Calculations on cubic tantalum metal (Ta) in Im-3m with PBEsol yield a density of states within about 0.2 eV of the Fermi level of 1.304 states/eV per atom, a mean Fermi velocity of 6.139 10⁵ m/s, a shear modulus (Hill average) of 66.89 GPa, a Young's modulus (Hill average) of 181.3 GPa, an elastic constant C11 of 284.2 GPa and an elastic constant C12 of 171.5 GPa. Experiment gives it a shear modulus of 68.9 GPa (fiber), a Young's modulus of 190 GPa, a C11 of 267 GPa (bcc) and a C12 of 161 GPa (single crystal, 300 K).
Calculations on Pt2Mo-type VNi2 in Immm (-2% uniaxial strain along [010]) with LDA yield a density of states within about 0.2 eV of the Fermi level of 0.823 states/eV per atom, a mean Fermi velocity of 3.532 10⁵ m/s, an energy relative to the unstrained cell of 2.156 meV/atom and a uniaxial stress, positive in tension of -2.887 GPa.
Calculations on tetragonal InCuH2O2 in P-4m2 (pressure: 6 GPa) with PBE+D3(BJ) (remark: doubtful) yield a density of states within about 0.2 eV of the Fermi level of 0.088 states/eV per atom.
With PBE, we obtain for VSn2 in P6422 (+3.6% uniaxial strain along [0001], other dimensions held) a density of states within about 0.2 eV of the Fermi level of 0.587 states/eV per atom, a spin polarisation near the Fermi level of 11.87 % and a largest spin moment on one atom of 0.861 μB.
With PBE+SOC, we obtain for trigonal TaNbC2 in P-3m1 (constrained to the TaMoC2 lattice) a density of states within about 0.2 eV of the Fermi level of 0.682 states/eV per atom and a mean Fermi velocity of 3.614 10⁵ m/s.
With PBEsol, we obtain for Nd2ZnO4 in I4/mmm a density of states within about 0.2 eV of the Fermi level of 1.524 states/eV per atom, a spin polarisation near the Fermi level of 99.82 % and a largest spin moment on one atom of 2.820 μB.
Calculations on PrCuO2 in R-3m with TPSS yield a density of states within about 0.2 eV of the Fermi level of 1.114 states/eV per atom, a mean Fermi velocity of 0.559 10⁵ m/s, a spin polarisation near the Fermi level of 100 % and a largest spin moment on one atom of 1.904 μB.
Calculations on T-La2CuO4 in I4/mmm with LDA yield a density of states within about 0.2 eV of the Fermi level of 0.169 states/eV per atom.
With revTPSS, we obtain for tetragonal Si3C2Ge in I-4m2 a density of states within about 0.2 eV of the Fermi level of 0.197 states/eV per atom.
With PW91, we obtain for monoclinic WMoN3F3 in Cm (+2.4% biaxial strain parallel to (100), zero out-of-plane strain) a density of states within about 0.2 eV of the Fermi level of 0.399 states/eV per atom.
Calculations on PdCd3 in Pm-3m (+3% uniaxial strain along [001]) with PBEsol yield a density of states within about 0.2 eV of the Fermi level of 0.305 states/eV per atom, a mean Fermi velocity of 11.71 10⁵ m/s, an energy relative to the unstrained cell of 1.653 meV/atom and a uniaxial stress, positive in tension of 1.286 GPa.
With r²SCAN, we obtain for monoclinic TiW3 in C2/m (+2% strain along the [010] axis, no transverse cell relaxation) a density of states within about 0.2 eV of the Fermi level of 0.703 states/eV per atom, an energy relative to the unstrained cell of 6.854 meV/atom and a uniaxial stress, positive in tension of 7.042 GPa.
With PBE, we obtain for GaAlNAs in P3m1 (-1.6% biaxial strain in the (0001) plane) a density of states within about 0.2 eV of the Fermi level of 0.140 states/eV per atom.
Calculations on Sr2HfRuO6 in C2/m (+3% biaxial strain in the (001) plane) with vdW-DF-cx yield a density of states within about 0.2 eV of the Fermi level of 0.293 states/eV per atom, a spin polarisation near the Fermi level of -94.14 % and a largest spin moment on one atom of 1.380 μB.
With r2SCAN+rVV10, we obtain for RuNiCu3 in I4mm a density of states within about 0.2 eV of the Fermi level of 0.966 states/eV per atom.
With revTPSS, we obtain for orthorhombic Cu6InBi in Pmm2 a density of states within about 0.2 eV of the Fermi level of 0.276 states/eV per atom.
With PBEsol, we obtain for LiIn in P4/mmm a density of states within about 0.2 eV of the Fermi level of 0.288 states/eV per atom and a mean Fermi velocity of 11.91 10⁵ m/s.
Calculations on tetragonal Bi2TiAlO6 in P4/mmm with r²SCAN yield a density of states within about 0.2 eV of the Fermi level of 0.296 states/eV per atom.
With r²SCAN, we obtain for rhombohedral WTeSe6 in R-3 a density of states within about 0.2 eV of the Fermi level of 0.561 states/eV per atom.
Calculations on oP10-iron tetraboride with PBEsol yield a density of states within about 0.2 eV of the Fermi level of 0.331 states/eV per atom.
Calculations on orthorhombic Sb4PAs3 in Pmm2 (constrained to the In4PAs3 lattice) with r²SCAN yield a density of states within about 0.2 eV of the Fermi level of 0.484 states/eV per atom.
With PBEsol, we obtain for B2 AlNi in Pm-3m (+3% biaxial strain in the (111) plane) a density of states within about 0.2 eV of the Fermi level of 0.430 states/eV per atom, a mean Fermi velocity of 7.135 10⁵ m/s, an energy relative to the unstrained cell of 23.69 meV/atom and a mean in-plane stress, positive in tension of 10.26 GPa.
With PBE, we obtain for monoclinic CuCo2GaO4 in C2/m (+0.8% equibiaxial strain in (100)) a density of states within about 0.2 eV of the Fermi level of 0.253 states/eV per atom.
Calculations on rhombohedral Pb2OS in R-3m with PBEsol yield a density of states within about 0.2 eV of the Fermi level of 0.020 states/eV per atom.